1. (010) C54 titanium digermanide surface, 8.5 Å thick film: r2SCAN near-Fermi-level density of states (DOS, window half-width ≈ 0.2 eV) 0.483 states/eV per atom
2. Sc2AlGa3As6 (space group #157): PBEsol average electron effective mass 0.08 m_0
3. TaW3Ag (space group #8): PET-OMAD-S (machine-learned potential) Hill-averaged shear modulus GH 75.39 GPa, Young's modulus (Voigt–Reuss–Hill average) 204.7 GPa, Poisson's ratio (Voigt–Reuss–Hill average) 0.358, vL (polycrystal) 4.442 km s⁻¹, polycrystalline shear wave velocity 2.089 km s⁻¹, elastic-constant Debye temperature TD 276.9 K
4. NbW2 (space group P-3m1), (10-10) surface, 7.8 Å film: PBEsol vacuum work function 4.35 eV
5. SiGe2C5 (space group I-42m): SCAN ΔH_mix relative to Si3Ge (P-4m2) and GeC3 (P-4m2) -277.9 meV atom⁻¹
6. HfZrSe4 (space group #119), neutral Hf-on-Zr antisite, 30-site supercell, all Δμ = 0 relative to the elemental phases: TPSS (remark: doubtful: it includes the strain energy of another functional's geometry) defect formation energy 0.10 eV
7. diamond cubic Si (space group Fd-3m), neutral Si vacancy, 32-atom cell, from the pure elements: PW91 (remark: doubtful: it includes the strain energy of another functional's geometry) defect formation energy 3.62 eV; vs expt.: Si (Fd-3m): vacancy formation energy = 3.6 eV (error 0.5 eV)
8. Si3GeSn2 (space group Imm2), (010) surface, 8.3 Å film, hydrogen-capped: PBEsol surface energy referenced to the bulk and molecular H2 0.250 J/m²
9. (100) Ga2Al3P3As2 surface (space group #44), 4.0 Å thick film: PW91 ionization potential 5.76 eV
10. Ag (space group C2/m), neutral Ag vacancy (site 2 of 2), 27-atom cell: LDA near-Fermi-level density of states (DOS, window half-width ≈ 0.4 eV) 0.256 states/eV per atom
11. (110) B2 AlNi surface (space group #221), 4.1 Å thick film: PBE surface energy γ 1.63 J/m²
12. Ni4GeSi3 (space group #6): WC near-Fermi-level density of states (DOS, window half-width ≈ 0.4 eV) 0.305 states/eV per atom
13. germanium-III: r2SCAN calculated energy gap 0.75 eV
14. (111) bcc iron surface (space group #229), 7.3 Å thick film: PW91 (remark: doubtful: it includes the strain energy of another functional's geometry) surface energy γ 2.90 J/m²; vs expt.: Fe (Im-3m): mean surface energy = 2.1 J/m² (generally measured just below the melting point)
15. (100) MgZnF4 surface (space group #65), 12.9 Å thick film: HSE06@PBE ionization potential 10.88 eV
16. CuSb2AlTe5 (space group P3m1), neutral Te vacancy (site 1 of 5), 36-atom cell: LDA (remark: doubtful: the average over energy may be far from the value at the Fermi level itself, and can even change the other way) near-Fermi-level density of states (DOS, window half-width ≈ 0.4 eV) 0.286 states/eV per atom
17. Sn4S5Se3 (space group #160), Nb incorporated on the Sn sublattice (next to 3 S and 3 Se), on 1 of 8 sublattice sites: BLYP (remark: doubtful: the moment doesn't fit the electron count, so bands are partly filled on this k-mesh) total magnetization of the cell 0.778 μ_B, maximum atom-resolved spin moment 0.470 μ_B
18. half-Heusler hafnium nickel tin, In incorporated on the Sn sublattice, on 1 of 8 sublattice sites: PET-OMat-S (machine-learned potential) ΔE_sub 0.85 eV
19. Si3H, atomically thin sheet, outermost H replaced by Br: PBEsol calculated Eg (direct) 1.418 eV
20. PbSnSeS (space group C2): LDA (remark: doubtful: the cell and its end members may not have kept one structure) ΔH_mix relative to PbSnS2 (Pmm2) and PbSnSe2 (Pmm2) 6.799 meV atom⁻¹
21. (110) zinc(II) selenide surface, 8.0 Å thick film: PBE ionization potential 5.68 eV; vs expt.: ionisation energy = 6.82 eV ((110) face, photothreshold)
22. Hg2ZnTe3, (010)-oriented film, ≈13-Å-thick layer, film plane {110} in the underlying cubic frame, outermost Te exchanged for Se: HSE06@PBE electron affinity (EA) 4.23 eV
23. NbW3S8 (space group #8), atomically thin sheet, 1 ML: LDA near-Fermi-level density of states (DOS, window half-width ≈ 0.2 eV) 0.303 states/eV per atom
24. (100) iron diarsenide surface (space group #58), 5.2 Å thick film: r2SCAN vacuum work function 5.18 eV